Calculated properties

According to r2SCAN+rVV10, a random solid solution of Fe0.75Bi1.25S3 in Pnma (remark: The cell didn't keep the structure that is given, since its atoms moved up to 1.2 Å from their sites and it was strained by 20%, so its values are those of a distorted form) has a mixing energy of 84.1 meV per atom, a solid-solution interaction parameter W of 0.897 eV per shared site, a density ρ of 5.35 g cm⁻³ and a (V − V_Vegard)/V_Vegard of 12.7 %.

At the r2SCAN meta-GGA level, the (010) surface of TaNb5 in Cmmm (ending in 2 Nb over TaNb) shows a vertical relaxation of surface niobium (negative towards the centre of the slab) of -0.18 Å.

At the r2SCAN meta-GGA level, Mg2Nb2O7(110) in C2/m (O-terminated, with O and Mg beneath) shows an occupied surface-state level above the bulk VBM of 0.44 eV and a directionally averaged tensile surface stress of 1.6 N/m.

At the r2SCAN+rVV10 level, InSiS3 in C2/m shows an exfoliation energy of 16.6 meV/Å², an exfoliation energy of 35 meV per atom, an ionization potential of the 2D sheet of 6.35 eV and an electron affinity of an isolated layer of 4.32 eV.

According to r2SCAN meta-GGA, LaAu3Si(112) in I4mm (Au-terminated, with LaAu2 beneath and, on the other side, Si-terminated, with LaAu2 beneath) has a mean surface excess energy per unit area of 0.94 J/m^2 and an average isotropic surface stress (positive = tensile) of 1.3 N/m.

At the r2SCAN with HSE06 band edges level, the La_Ca defect in Li2CaGeO4 in I-42m (defect formation energy minimized over growth conditions) shows a midgap formation energy of -0.29 eV.

According to r2SCAN meta-GGA, a neutral Zn vacancy in NaZnZr2F11 in C2/m (Zn-rich) has a formation energy E_f of 9.9 eV.

At the RPA+ on HSE06's orbitals level, vacancy-mediated Ga diffusion on the Al sublattice in Al2O3 (θ-phase, q=-3) (remark: r2SCAN's value in the smaller cell, where this and the later corrections are taken, differs from the larger cell's by 0.20 eV; this method missed its lab check) shows a migration barrier along [0 1 0] of 2.60 eV.

According to HSE06 hybrid DFT, the Nb_Hf defect in Hf3ZrO8 in I-42m (at (0, 0, 0), Wyckoff 2a) has a ZPL (h⁺ capture at q = 0) of 3.89 eV, a Franck–Condon shift for hole capture at charge 0 of 1.12 eV, a mean phonon energy of the q → q + 1 hole-capture transition with q = 0 of 70 meV, a lower bound on the HR factor for hole capture at charge 0 of 16.0, a classical barrier for nonradiative hole capture in charge state 0 of 1.73 eV and a PL band maximum ħω_max for radiative capture of a VBM hole in charge state 0 of 2.78 eV.

According to RPA+ on r2SCAN's orbitals, interstitial H (H_i) diffusion in ZnTe (zinc-blende, q=+1) (remark: this method missed its lab check) has a 3D migration barrier of 0.53 eV.

At the r2SCAN+U level, orthorhombic BiCrO3(100) (terminated by 2 O, with Bi beneath) shows a surface energy per unit area of 1.2 J/m^2.

At the r2SCAN meta-GGA level, interstitial N (N_i) diffusion in Sc2O3 in Ia-3 (bixbyite, q=+3) shows a 3D migration barrier of 0.61 eV.

According to r2SCAN with HSE06 band edges, interstitial S in AcSF in P4/nmm (remark: further charges may be stable) has a zero-phonon line for electron capture in charge state +2 of 1.99 eV, an E_rel (e⁻ capture at q = +2) of 1.49 eV, an average phonon energy for electron capture in charge state +2 of 30 meV, a lower limit of the Huang-Rhys parameter for electron capture at q = +2 of 49.1 and a classical electron capture barrier for charge state +2 of 0.04 eV.

According to r2SCAN+rVV10, Ag2In2Te3S(110) in C2 (Ag-terminated, with Te beneath, from the bulk band edges) has a VBM depth below vacuum of 5.3 eV.

According to r2SCAN meta-GGA, a dilute Sn impurity in MnGa4 in Im-3m (remark: it replaces Ga) has a solution energy at the solubility limit of 0.59 eV and a solute misfit volume of 8.7 Å³ per solute atom.

At the r2SCAN with HSE06 band edges level, Co on Mg's site in Mg2OSe in Pmmn (site 2a at 0.25 0.25 0.17) shows a transition level ε(+/0) measured from the VBM of 0.47 eV, a transition level ε(+/0) measured down from the CBM of 3.10 eV, a transition level ε(0/-) measured from the VBM of 2.13 eV and a transition level ε(0/-) measured down from the CBM of 1.44 eV.